Calculated properties

compound & case & method & remark & infrared intensity (per cell, field normal to the surface) [km/mol] \\
\hline
Si(100)-(2×1) with the dangling bond of each dimer atom saturated by H & band of the Si-H stretch of SiH bonded to three Si (4 modes per cell) at the reacting site before the step Si-H* + SiCl4 → Si-SiCl3* + HCl, 1.2 nm² cell & r2SCAN+rVV10 & not checked against measurements; this method's intensities are noisy on Si and Ge, and weak ones by twofold or more & 75 \\